DFT results

UMn<sub>2</sub>Si<sub>2</sub> (I4/mmm, no. 139)
functional: r2SCAN meta-GGA
ħω_p: 1.79 eV
r.m.s. Fermi speed: 2.39 ×10⁵ m/s
electrical resistivity times electron MFP: 38.3 ×10⁻¹⁶ Ω m²
ω<sub>p</sub>,min: 1.64 eV
plasma frequency along the direction where it is highest: 1.85 eV
ρ<sub>0λ</sub> along the best axis: 35.1 ×10⁻¹⁶ Ω m²

Mg<sub>2</sub>Ga<sub>3</sub>CrS<sub>8</sub> (R-3m, no. 166)
functional: r2SCAN meta-GGA
4s-projected electron count per Ga site in the occupied bands: 0.9
Ga 4s-band center vs. VBM (occupied states): -6.83 eV
4p-projected electron count per Ga site in the occupied bands: 1.7
3d-projected electron count per Cr site in the occupied bands: 4.6
Cr 3d-band center vs. VBM (occupied states): -1.70 eV
3p-projected electron count per S site in the occupied bands: 4.8